DFT results

hexagonal KClO3 (space group P-6, no. 174) was studied in r2SCAN, where its magnetic moment per atom equals 0.0 μ_B/atom.

Within HSE06, triclinic Al6TaV3O16 (space group P1, no. 1) (remark: the magnetic order is undecided) is found to have a magnetic moment per atom of 0.1 μ_B/atom.

tetragonal B2SeS2 (space group I-4, no. 82) was studied in r2SCAN+rVV10, where its magnetic moment per atom equals 0.0 μ_B/atom.

Zn4B6O13 (space group I-43m) was studied in r2SCAN, where its magnetic moment per atom equals 0.0 μ_B/atom.

Within r2SCAN, rhombohedral Ti4Nb2Mn6Sn (space group R-3m, no. 166) is found to have a magnetic moment per atom of 0.2 μ_B/atom.

Within r2SCAN+U, monoclinic Fe23O32 (space group Cm, no. 8) is found to have a magnetic moment per atom of 0.7 μ_B/atom.

triclinic Ga3Al10O17 (space group P-1, no. 2) was studied in r2SCAN, where its magnetic moment per atom equals 0.0 μ_B/atom.

monoclinic Rh2WO7 (space group P21, no. 4) was studied in r2SCAN+rVV10 (remark: the magnetic order is undecided), where its magnetic moment per atom equals 0.2 μ_B/atom.

monoclinic SiTeSe (space group C2/c, no. 15) was studied in r2SCAN+rVV10, where its magnetic moment per atom equals 0.0 μ_B/atom.

K8MnGa7O16(OH)4 (space group P1) was studied in r2SCAN, where its magnetic moment per atom equals 0.0 μ_B/atom.

Within r2SCAN, rhombohedral FeCoGe2 (space group R3m, no. 160) (remark: the magnetic order is undecided) is found to have a magnetic moment per atom of 1.0 μ_B/atom.

Within PBEsol, tetragonal MgZrV2Ge2 (space group I4mm, no. 107) is found to have a magnetic moment per atom of 0.0 μ_B/atom.